DFT results

At the LDA level, zirconium(IV) iodide [P-43m] (+2% (001) biaxial strain, out-of-plane dimension fixed) shows a strain-induced change in total energy of 1.726 meV per atom and an average in-plane normal stress (+ tensile, − compressive) of 0.369 GPa. At the GGA-PBE level, InGa2Al2Sb5 [R3m] (+2% biaxial strain in the (0001) plane) shows a strain-induced change in total energy of 7.234 meV per atom and an average in-plane normal stress (+ tensile, − compressive) of 1.816 GPa. At the EAM (force field) level, Mg<sub>3</sub>Au [P6<sub>3</sub>/mmc] (+1.6% (0001) biaxial strain, out-of-plane dimension fixed) shows a strain-induced change in total energy of 4.416 meV per atom and an average in-plane normal stress (+ tensile, − compressive) of 1.846 GPa. At the PET-OMAD-S (machine-learned potential) level, Ta<sub>3</sub>W<sub>2</sub>Cr<sub>3</sub>N<sub>4</sub> [P4mm] (+2.4% (001) biaxial strain, out-of-plane dimension fixed) shows a strain-induced change in total energy of 30.55 meV per atom and an average in-plane normal stress (+ tensile, − compressive) of 17.02 GPa. At the MACE-MPA-0 (machine-learned potential) level, ordered Zr<sub>0.25</sub>Hf<sub>0.75</sub>O<sub>2</sub> [Cmmm] (shear strain of +1.8% between the [001] and [100] directions) shows a strain-induced change in total energy of 1.373 meV per atom and a shear stress of 1.895 GPa. At the rigid-ion Morse (force field) level, ordered Ba<sub>0.5</sub>Sr<sub>0.5</sub>ZrO<sub>3</sub> [Amm2] (shear strain of +1.12% between the [100] and [010] directions) (remark: doubtful) shows a strain-induced change in total energy of 0.434 meV per atom and a shear stress of 0.848 GPa. According to MACE-MPA-0+D3(BJ) (machine-learned potential), InGa2AlO6 [R3] (-1.5% biaxial strain in the (0001) plane, other dimensions held) has a strain-induced change in total energy of 7.654 meV per atom and an average in-plane normal stress (+ tensile, − compressive) of -8.350 GPa. According to MACE-MPA-0 (machine-learned potential), HfMoN<sub>2</sub> [P-6m2] ((10-10) biaxial strain, ε = +1.6%) has a strain-induced change in total energy of 9.322 meV per atom and an average in-plane normal stress (+ tensile, − compressive) of 8.262 GPa. According to SevenNet-0 (machine-learned potential), LaLuO3 [P3m1] (-1.6% biaxial strain in the (0001) plane) has a strain-induced change in total energy of 6.279 meV per atom and an average in-plane normal stress (+ tensile, − compressive) of -4.358 GPa. According to GFN1-xTB (tight binding), ordered Zr<sub>0.25</sub>Ti<sub>0.75</sub>O<sub>2</sub> [C222] ((010) biaxial strain, ε = +1.6%) has a strain-induced change in total energy of 3.397 meV per atom and an average in-plane normal stress (+ tensile, − compressive) of 3.116 GPa. According to GFN1-xTB (tight binding), InGa3Al2P6 [P-4m2] (-2% biaxial strain in the (110) plane) has a strain-induced change in total energy of 6.056 meV per atom and an average in-plane normal stress (+ tensile, − compressive) of -2.215 GPa. According to PET-OMAD-S (machine-learned potential), a sheet of GeS (+1.2% uniaxial strain in its plane, at right angles to a shortest lattice vector) has a strain-induced change in total energy of 0.301 meV per atom and a uniaxial stress as force per unit width (positive for tension) of 0.150 N/m. At the SevenNet-l3i5 (machine-learned potential) level, Ge13Si [R3m] (-3% biaxial strain in the (10-10) plane) shows a strain-induced change in total energy of 15.30 meV per atom and an average in-plane normal stress (+ tensile, − compressive) of -3.581 GPa. According to MEAM (force field), MnFe4Ni11 [Cm] (+2.4% biaxial strain in the (010) plane) has a strain-induced change in total energy of 8.843 meV per atom and an average in-plane normal stress (+ tensile, − compressive) of 5.058 GPa. According to PET-OMAD-S (machine-learned potential), PbSiGe<sub>2</sub> [R3m] (-3% (11-20) biaxial strain, out-of-plane dimension fixed) has a strain-induced change in total energy of 18.71 meV per atom and an average in-plane normal stress (+ tensile, − compressive) of -4.076 GPa. According to GGA-PBE, ordered ZnSe<sub>0.5</sub>Te<sub>0.5</sub> [P-4m2] ([110] axis strained uniaxially by -1%) has a strain-induced change in total energy of 0.406 meV per atom and an applied uniaxial stress (σ > 0 for tension) of -0.427 GPa. At the PET-OMat-S+D3(BJ) (machine-learned potential) level, CdMnZnS<sub>3</sub> [Imm2] ((001) biaxial strain, ε = +1.5%) shows a strain-induced change in total energy of 1.674 meV per atom and an average in-plane normal stress (+ tensile, − compressive) of 0.790 GPa. According to PET-MAD-S 1.6 (machine-learned potential), GaAlNAs [Pmm2] (shear strain of +3.6% between the [001] and [100] directions) has a strain-induced change in total energy of 5.148 meV per atom and a shear stress of 2.837 GPa. At the PBE+D3 level, hexagonal gallium mononitride (+3% (11-20) biaxial strain, out-of-plane dimension fixed) shows a strain-induced change in total energy of 25.71 meV per atom and an average in-plane normal stress (+ tensile, − compressive) of 11.04 GPa. According to SevenNet-l3i5 (machine-learned potential), Cu<sub>3</sub>CSe [Pmmm] ([100] axis strained uniaxially by +1%) has a strain-induced change in total energy of 0.452 meV per atom and an applied uniaxial stress (σ > 0 for tension) of 1.005 GPa. At the LDA level, CaMgFeH<sub>6</sub> [F-43m] ((110) biaxial strain, ε = -1.5%) shows a strain-induced change in total energy of 2.074 meV per atom and an average in-plane normal stress (+ tensile, − compressive) of -2.643 GPa. At the GGA-PBE level, Cs<sub>2</sub>AgGaCl<sub>6</sub> [P-3m1] ([0001] axis strained uniaxially by +0.8%) shows a strain-induced change in total energy of 0.082 meV per atom and an applied uniaxial stress (σ > 0 for tension) of 0.233 GPa. At the PW91 level, cubic cadmium monosulfide [F-43m] ([001] axis strained uniaxially by -1.5%) shows a strain-induced change in total energy of 0.497 meV per atom and an applied uniaxial stress (σ > 0 for tension) of -0.360 GPa. At the GGA-PBEsol level, barium zirconium oxide [I4/mcm] ([001] axis strained uniaxially by -1%) shows a strain-induced change in total energy of 1.320 meV per atom and an applied uniaxial stress (σ > 0 for tension) of -2.839 GPa. According to SevenNet-0 (machine-learned potential), ordered AlIn<sub>0.5</sub>Ga<sub>0.5</sub>O<sub>3</sub> [R3] ((0001) biaxial strain, ε = +1%) has a strain-induced change in total energy of 2.608 meV per atom and an average in-plane normal stress (+ tensile, − compressive) of 4.146 GPa. At the PET-OMat-S+D3(BJ) (machine-learned potential) level, SnPtS<sub>4</sub> [P2/m] ((100) biaxial strain, ε = +0.5%) shows a strain-induced change in total energy of 0.568 meV per atom and an average in-plane normal stress (+ tensile, − compressive) of 0.888 GPa. At the MACE-MPA-0 (machine-learned potential) level, TiPt<sub>3</sub>Si<sub>3</sub>Ge [Pm] (uniaxially strained by +2% along [010], zero transverse strain) shows a strain-induced change in total energy of 2.886 meV per atom and an applied uniaxial stress (σ > 0 for tension) of 2.933 GPa. At the GGA-PBE level, an atomically thin sheet of zirconium disulphide (biaxial strain ε<sub>∥</sub> = +1%) shows a strain-induced change in total energy of 1.712 meV per atom and a mean in-plane stress (σ<sub>xx</sub> + σ<sub>yy</sub>)/2 (negative in compression) of 0.867 N/m. According to CHGNet 0.3.0 (machine-learned potential), ZrO2 [P42/nmc] (-3.6% biaxial strain in the (001) plane) has a strain-induced change in total energy of 41.18 meV per atom and an average in-plane normal stress (+ tensile, − compressive) of -16.67 GPa. According to PET-MAD-S 1.6 (machine-learned potential), half-Heusler TiNiSi ([111] axis strained uniaxially by -0.8%) has a strain-induced change in total energy of 0.849 meV per atom and an applied uniaxial stress (σ > 0 for tension) of -2.325 GPa. At the GGA-PBE level, In2Al5As5Sb2 [R3m] (+1% biaxial strain in the (0001) plane) shows a strain-induced change in total energy of 1.978 meV per atom and an average in-plane normal stress (+ tensile, − compressive) of 1.165 GPa. At the PET-OMat-S (machine-learned potential) level, an atomically thin sheet of Fe<sub>2</sub>AsCl (uniaxial Δa/a<sub>0</sub> = -1.6%, with a the shortest lattice vector) shows a strain-induced change in total energy of -0.051 meV per atom and a uniaxial stress as force per unit width (positive for tension) of -0.023 N/m.